Computed values

Crystal, Space group, Functional, Remark, Formation energy [eV/atom]
TaRh, "P4/nmm, tetragonal", r2SCAN+rVV10, doubtful: it includes the strain energy of another functional's geometry, -0.43